Calculated properties

PBE0-D3(BJ) on a saddle from the learned potential OrbMol-v2 predicts that the metathesis reaction TaBr₅ + TiCl₄ → TaBr₄Cl + TiBrCl₃ in the gas phase (remark: not checked against measurements; DFT didn't confirm this saddle) has a transition-state energy without ZPE or thermal corrections vs. the free reactants (singlet route, step 1 of 2) of -20.8 kJ/mol. HSE06 on r²SCAN geometries predicts that a Ga atom (with a share of the trapped electrons; neighbours O at 1.83, 1.88 and 1.90 Å; nearest metal In at 2.95 Å; 2.68 Å from the defect) at an O vacancy holding one H (charge -1; as H on metal; the missing O was bonded to 4 In; nearest metals In at 2.1 Å, In at 2.2 Å, In at 2.3 Å, In at 2.4 Å and Ga at 2.7 Å) in amorphous In-Ga-O with In:Ga = 2:1 (remark: such values missed their lab check; a learned potential made the glass; it may ionize in a larger cell; metals trap two of the electrons, and in HSE06 such forms are almost never as stable as charge +1) has a gallium-71 quadrupolar coupling C_Q of 18.3 MHz and a quadrupole asymmetry parameter η of 0.10. PBEsol ΔSCF on r²SCAN+rVV10 geometries predicts that a surface O atom (bonded to 2 Hf, and to Si of the adsorbate; 0.1 Å below the adsorbate-free surface's top heavy atom) beside intact adsorbed trisilylamine on pristine monoclinic HfO₂(001) (areal coverage of 0.95 per square nanometer) (remark: its lab check passed, but had no case like this; the surface is metastable, as it has a lower form; at best metastable, as a reacted form is lower; a bond of the surface opens) has an E_B(O 1s) (adsorbate-free surface E_vac = 0, calibrated to one experimental line) of 536.89 eV and an O 1s core-level shift with respect to the substrate line of 0.71 eV. rev-vdW-DF2//r²SCAN+rVV10 gives the reaction Ge-H* + SiH2Cl2 → Ge-Cl* + SiH3Cl (ligand's swap with surface hydrogen) on H-terminated Ge(100)-(2×1) with one H per dimer atom (surface supercell of 1.28 nm²) (remark: not checked against measurements) a ΔE_ads before reaction (negative if bound) of -0.26 eV, an energy of the separated products relative to the separated reactants of 0.09 eV, a product-complex energy relative to the separated reactants (products adsorbed, not yet desorbed) of -0.17 eV and a ΔE_des of the gaseous product of 0.26 eV. PBEsol ΔSCF on r²SCAN+rVV10 geometries predicts that a C atom (bonded to 2 H, N and C; C-N 1.46 Å, C-C 1.53 Å; one of 2 alike) of intact adsorbed Zr(NEtMe)4 on adsorbate-free Si(100) with buckled Si-Si dimers in a p(2×2) arrangement (areal coverage of 0.42 per square nanometer) (remark: not checked against measurements; partly dissociated, with a bond stretched by over 18%) has a C 1s CLS relative to the free Zr(NEtMe)4 molecule, C bound to 2 H, N and C of -0.19 eV. DFT-r2SCAN gives Al_In + F near the interface of amorphous HfO₂ on amorphous In₂O₃ (a-In₂O₃ side of interface 1, d = 6.7 Å) (remark: one site in one model; shallow levels aren't counted; includes a wider rearrangement of the stack; a charge that is stable in HSE06 wasn't tried in r2SCAN) a thermodynamically stable charge state with E_F at the valence band maximum of amorphous In₂O₃ of 1 e and a q(E_F = E_CBM), a-In₂O₃ of -1 e. one-shot HSE06 on r²SCAN+rVV10 orbitals and geometries predicts that a slab model of the monoclinic ZrO₂ (001) surface (P21/c, free-standing, 6 cation layers) (p(2×1), clean surfaces, 1 substitutional Mg at Zr sites with 1 O vacancy per 54 Å² cell, dopants in the surface cation layer) (remark: not checked against measurements; the k-mesh can miss a band edge) has an ionization energy of the surface near the dopants of 8.01 eV, an E_vac − E_VBM at the far surface of 8.58 eV, an electron affinity of the surface near the dopants of 2.77 eV, an electron affinity of the far surface of 3.34 eV and a computed band gap (counting any surface states) of 5.24 eV. PBE0-D3(BJ) on r²SCAN+rVV10 geometries predicts that one He atom in amorphous As2Se3 (at one cell's lowest site, centred 3.27 Å from the nearest atom of the undisturbed glass, closest contact He to Se 3.38 Å) (remark: not checked against measurements; a learned potential made the glass) has a binding energy of the dissolved species in the host (free gas as zero, negative if bound) of -0.03 eV. r²SCAN with HSE06 band edges predicts that bismuth substituting for beryllium in wurtzite beryllia (using elemental reference phases for the atomic chemical potentials) (remark: not converged with the cell's size; not checked against measurements) has a defect formation energy E^f for a mid-gap Fermi level of 11.39 eV and a lowest-formation-energy charge state at midgap of 1 e. r²SCAN + Kubo-Greenwood on PBEsol geometries gives randomly placed Mg atoms on Ir sites in Ir (space group Fm-3m) (5.8 per 100 lattice sites, atoms at rest, averaged over directions) (remark: spin-orbit coupling, which is left out, would probably raise it) a residual electrical resistivity of 24.9 μΩ·cm and a specific residual resistivity of the defects ρ_0/c of 4.3 μΩ cm per % of sites. HISS + transition-state theory with a kT/h prefactor predicts that the •Si≡O3 defect near the SiO₂/Si(001) interface (3.1 Å into the amorphous SiO2 from interface 1, total charge 0, reaction: Si• + HCl → Si-Cl + H) (remark: one path at one site in one model; not checked against measurements) has a log10(k_f/s⁻¹) with zero-point energy correction at 125 °C of 6.7, a log10(k_f/s⁻¹) with zero-point energy correction at 400 °C of 9.5, a log10(k_rev/s⁻¹) with zero-point energy correction at 125 °C of -0.8 and a log10(k_rev/s⁻¹) with zero-point energy correction at 400 °C of 5.0. DFT-r2SCAN predicts that an O atom (bonded to 3 In and 1 Zn; 3.13 Å from the defect) at an O vacancy with one H 2.5 Å away (charge -1; as H on metal; the missing O was bonded to 2 In, 1 Ga and 1 Zn; the metals nearest to the vacant site are In at 1.8 Å, In at 1.9 Å, In at 2.7 Å, In at 3.3 Å and Ga at 3.6 Å) in amorphous 5:1:3 indium-gallium-zinc oxide (remark: such values missed their lab check; a learned potential made the glass; it may ionize in a larger cell; metals trap two of the electrons, and in HSE06 such forms are almost never as stable as charge +1) has an oxygen-17 quadrupolar coupling C_Q of 2.20 MHz and a quadrupole asymmetry parameter η of 0.73.